Computed values

Q: What does r²SCAN give for Ba2PdGa4Ge3 (barium palladium gallium germanide) (#115)?
A: The mean Bader basin volume V_Bader of Ba is 25.9 Å^3, the mean Bader basin volume V_Bader of Pd is 23.5 Å^3, the mean Bader basin volume V_Bader of Ga is 19.0 Å^3 and the mean Bader basin volume V_Bader of Ge is 24.3 Å^3.

Q: What does r²SCAN give for gadolinium tungstate (Gd2W3O12) (#60)?
A: The mean Bader basin volume V_Bader of Gd is 15.2 Å^3, the mean Bader basin volume V_Bader of W is 12.1 Å^3 and the mean Bader basin volume V_Bader of O is 19.9 Å^3.

Q: What does r2SCAN+U+rVV10 give for FeAmI6 (iron americium iodide) (#12)?
A: The mean Bader basin volume V_Bader of Fe is 13.0 Å^3, the mean Bader basin volume V_Bader of Am is 20.8 Å^3 and the mean Bader basin volume V_Bader of I is 46.1 Å^3.

Q: What does r²SCAN give for TaNbGaC (tantalum niobium gallium carbide) (#164)?
A: The mean Bader basin volume V_Bader of Ta is 13.8 Å^3, the mean Bader basin volume V_Bader of Nb is 13.6 Å^3, the mean Bader basin volume V_Bader of Ga is 18.8 Å^3 and the mean Bader basin volume V_Bader of C is 11.0 Å^3.